Calculated properties

Within r2SCAN+SOC, Sc7Y7Te2Se12 (#146) (well-separated dopants) is found to have a DOS near EF (about ±0.4 eV) of 0.568 states/eV per atom.
Within DFT-HSE06, Sr4Ta2PN5 (P1) (middle pair) is found to have a d_min(P–P) of 4.828 angstrom.
Within DFT-PBEsol, the (100) surface of Ni2PtRu3 (#51) (d_slab = 5.6 Å) is found to have a surface energy per unit area of 2.8 J/m^2.
The (100) surface of Al3Ag4 (#71) (d_slab = 4.6 Å) was studied in DFT (LDA) (remark: doubtful), where its DOS near EF (about ±0.2 eV) equals 0.467 states/eV per atom.
The (110) surface of NiMnN2 (#122) (d_slab = 7.5 Å) was studied in HSEsol, where its workfunction equals 5.2 eV.
A neutral hafnium-site vacancy (V_Hf) (site 2 of 2) in Al2GaCuRh2Hf3 (#8) (pure-element reservoirs, 27-atom supercell) was studied in DFT-PBEsol, where its formation enthalpy equals 3.5 eV.
Ba4TeSeH4 (Cmmm) was studied in DFT-PBEsol, where its aggregate shear-wave velocity VS equals 1.853 km s⁻¹ and its ΘD (elastic) equals 211.4 K.
A neutral selenium-site vacancy (V_Se) in ZnNaSeH (#166) (pure-element reservoirs, 32-atom supercell) was studied in PET-MAD-S 1.6 (machine-learned potential), where its formation enthalpy equals 4.0 eV.
The (010) surface of Co2La2Ge2N (#12) (d_slab = 3.9 Å) was studied in DFT-PBEsol, where its surface energy per unit area equals 1.5 J/m^2.
BaPtGaSnGe (Aem2) was studied in DFT-PBEsol, where its bulk modulus K equals 75 GPa.
Within DFT-PBEsol, Li substituting for Al in Pt2CuAl (P4/mmm) (12.5% Li) is found to have a DOS near EF (about ±0.4 eV) of 0.268 states/eV per atom.
Within DFT-PBEsol, Pb2Be2PAs3 (#5) is found to have a DOS near EF (about ±0.4 eV) of 0.098 states/eV per atom.
Within r2SCAN+SOC, the (001) surface of BaAuGa (P213) (13.8 Å film) is found to have a workfunction of 2.8 eV.
Neutral interstitial oxygen (O_i) in Ti10Si7 (#162) (supercell of 34 atoms, under silicon-rich conditions) was studied in r2SCAN+D3(BJ)-ATM, where its formation enthalpy equals -4.5 eV.
Within DFT-PBEsol, the (10-10) surface of IrBa (#194) (d_slab = 11.3 Å) is found to have a DOS near EF (about ±0.2 eV) of 1.129 states/eV per atom.
ordered Ta0.75Nb0.25Co2 (#44) was studied in DFT-r2SCAN (remark: doubtful), where its E_f equals -0.1 eV/atom.